rock-salt calcium oxide (#225) by DD-r2SCANH → excess of the smallest direct bandgap over the fundamental bandgap at the DD-r2SCANH level 0.43 eV
KTiTaO5 (#62) by DFT-r2SCAN → atomic volume 14.1 Å³/atom
MgGa2SiN4 (#121) by derived from HSE06, and from the study of doping limits (r2SCAN, against HSE06's band edges) → energy difference between the n-type and p-type doping limits 2.09 eV
beta-Ga2O3 (C2/m) by DFT-r2SCAN → bulk elastic modulus 182 GPa; vs experiment: bulk modulus 202 GPa (β)